Computed values

* monoclinic Mg₂CdSc₆In₃ (space group C2/m): SOGGA11 (remark: doubtful: the cell and its end members may not have kept one structure) energy relative to the composition-weighted average of MgSc₂In and CdSc₂In in their P4/mmm forms 3.158 meV atom⁻¹